Computed values

Formula	Space group	Theory	Result
SrCaGa2	Amm2	r²SCAN	d_NN(Ga–Ga) 2.57 Å; minimum calcium–gallium bond distance d_min 3.20 Å; minimum strontium–gallium bond distance d_min 3.33 Å
SmAuBi2	P4/nmm	r2SCAN+rVV10	interband ε_2 at 3 eV 13; interband ε_2 at 5 eV 6.3
CaNi2SiP	I4mm	r²SCAN	C11 230 GPa; C12 53.5 GPa; C13 81.5 GPa; C33 208 GPa; C44 86.5 GPa; C66 49.0 GPa
CuMg14AlO16	Pmmm	r²SCAN	V/N 9 Å^3/atom
Sc3Ni2Zn9	Immm	r²SCAN	plasma energy ħω_p 4.09 eV; root-mean-square Fermi velocity 3.88 ×10⁵ m/s; ρ·λ 12.8 ×10⁻¹⁶ Ω m²; smallest intraband plasma frequency 3.84 eV; largest principal value of ω_p 4.50 eV; ρ_0λ along the best axis 10.7 ×10⁻¹⁶ Ω m²
Co2MnSe4	C2/m	r²SCAN	saturation magnetisation μ_0M_s 0.46 T; spin polarization of the density of states at the Fermi level 100 %
C19H15BiO4S	P-1	r2SCAN+rVV10	minimum hydrogen–carbon bond distance d_min 1.08 Å; minimum carbon–oxygen bond distance d_min 1.33 Å; d_NN(C–C) 1.39 Å; minimum oxygen–sulfur bond distance d_min 1.44 Å; minimum bismuth–oxygen bond distance d_min 2.20 Å
C11H12F2O4	C2	r2SCAN + SOC	valence-band spin splitting Δ_v 0.00 meV; spin splitting of the conduction band 0.00 meV